First-principles data

With PBEsol ΔSCF on r²SCAN+rVV10 geometries, we obtain for a C atom (in C3H8O2V; bonded to H, O and 2 C) of the adsorbed product of the step O-VO(OiPr)2* → O-VHO(OiPr)* + Me2C=O (earlier: VO(OiPr)3 binds at O-H and loses OiPr as iPrOH) on α-cristobalite SiO2(101) slab with single (Q3) silanols at a coverage of 4.9 nm⁻² (adsorbed at an areal density of 0.61/nm²) (remark: not checked against measurements; the product may have lower forms) a core-level C 1s binding-energy shift (relative to C bonded to H, O and 2 C in gaseous VO(OiPr)3) of 0.20 eV.